1. Ni₂Si (dinickel silicide) (P6̄2m), (101̄0) face, film 5.5 angstroms in thickness: MACE-MPA-0 (machine-learned potential) surface energy 2.37 J/m²
2. Ta₄MoC₄ (100) (I4/m), film 3.5 angstroms in thickness: HSE06 (remark: doubtful: it includes the strain energy of another functional's geometry) surface energy 3.09 J/m²
3. Zr2Ga (P63/mmc), (10-10) surface, 16.7 Å film: r²SCAN+D3(BJ) surface energy 2.34 J/m²
4. ordered Sr₀.₅Ca₀.₅TiO₃ (100) (I4̄2m), film 8.1 angstroms in thickness: PBEsol surface energy 1.09 J/m²
5. Sr₄Cu₂Al₃ (110) (C2/m), film 11.7 angstroms in thickness: r²SCAN+SOC (remark: doubtful: it includes the strain energy of another functional's geometry) surface energy 0.77 J/m²
6. Ti6N2O (P-31m), (10-10) surface, 8.9 Å film: SevenNet-l3i5 (machine-learned potential) surface energy 1.66 J/m²
7. VF₃ (vanadium trifluoride) (Pnma), (001) face, film 7.8 angstroms in thickness: r2SCAN surface energy 0.83 J/m²
8. Ti₆MoCu (100) (I4/mmm), film 8.6 angstroms in thickness: r2SCAN surface energy 1.88 J/m²
9. Nb₈Ir (110) (I4/mmm), film 6.8 angstroms in thickness: HSE06 (remark: doubtful: it includes the strain energy of another functional's geometry) surface energy 2.71 J/m²
10. Nb₂VW (110) (Fm3̄m), film 9.0 angstroms in thickness: HSE06 (remark: doubtful: it includes the strain energy of another functional's geometry) surface energy 2.62 J/m²
11. Y₂RuCo (110) (Fm3̄m), film 14.1 angstroms in thickness: LDA (remark: doubtful: it includes the strain energy of another functional's geometry) surface energy 1.74 J/m²
12. Rb4PtAs2 (R-3m), (11-20) surface, 5.8 Å film: AM05 (remark: doubtful: it includes the strain energy of another functional's geometry) surface energy 0.23 J/m²
13. AuNiBi2 (P-3m1), (10-10) surface, 15.0 Å film: r²SCAN+rVV10 surface energy 0.78 J/m²
14. V2WFe (Fm-3m), (110) surface, 6.2 Å film: r²SCAN+rVV10 (remark: doubtful: the reference from which the result counts may be unsound) surface energy 2.98 J/m²
15. MgIr₄ (110) (I4/m), film 17.2 angstroms in thickness: HSE06 (remark: doubtful: it includes the strain energy of another functional's geometry) surface energy 3.31 J/m²
16. LiSb₃O₄Cl₂ (110) (Amm2), film 5.6 angstroms in thickness: HSE06 (remark: doubtful: the cell's symmetry or starting geometry may have kept it from a lower structure) surface energy 0.33 J/m²